ferberite (FeWO4) [P2/c], (001) surface, 7.4 Å film; r2SCAN meta-GGA; net moment: 0.7 μB/atom
SnGeSe₃ [P2₁/c, no. 14]; HSE06 hybrid DFT (remark: doubtful: it includes the strain energy of another functional's geometry); energy of formation: -0.4 eV/atom
NbPd3Zn2 [P4/mmm], Mo substituting for Nb, 1 in 4; r2SCAN meta-GGA; density of states within about 0.4 eV of the Fermi level: 0.403 states/eV per atom
(100)-oriented Sc₄AsTe₃ surface [I4/mmm, no. 139], film 14.2 angstroms in thickness; vdW-DF3-opt2; calculated band gap: 0.0 eV
Mn₂CoZn, (110)-oriented slab, ca. 8 Å thick, outermost zinc exchanged for mercury; DFT (PBEsol) (remark: doubtful); mean distance to the nearest neighbour: 2.411 Å; height between the outermost atoms: 8.066 Å; distance from a replaced site to the nearest atom of the rest of the film: 2.663 Å
Mg₂Cd₃Se₃Te₂ [Cm, no. 8], neutral cadmium-on-tellurium antisite defect (next to 1 Cd and 3 Mg), supercell size: 30 atoms; r2SCAN meta-GGA; mean outward shift of the defect site's first shell of neighbours: 0.075 Å; largest shift of a host atom: 0.230 Å
Ta₃AlB₈ [P6/mmm, no. 191]; optB86b-vdW; density of states within about 0.4 eV of the Fermi level: 0.245 states/eV per atom
(001)-oriented Rb₂SbF₅ surface [Cmcm, no. 63], film 16.9 angstroms in thickness; r2SCAN meta-GGA; mean distance to the nearest neighbour: 2.241 Å; distance between the film's outermost nuclei: 15.97 Å; shortest distance between two atoms: 1.963 Å
SnTe₃ [P4/mmm, no. 123]; WC; density of states within about 0.4 eV of the Fermi level: 0.471 states/eV per atom
(11-20)-oriented AcTlSe₂ surface [R-3m, no. 166], film 11.3 angstroms in thickness; r2SCAN meta-GGA; ionization energy: 4.1 eV
In₂Al₂PAs₃ [Cmm2, no. 35]; HSE06 hybrid DFT; lattice constant a: 8.224 Å; lattice constant b: 8.248 Å; lattice constant c: 5.840 Å; density: 4.522 g/cm³; mean distance to the nearest neighbour: 2.469 Å; mean distance from As to its 4 nearest neighbours: 2.541 Å
Ta2CS2, sheet; r2SCAN meta-GGA; lattice constant a: 3.284 Å; height between the outermost atoms: 5.570 Å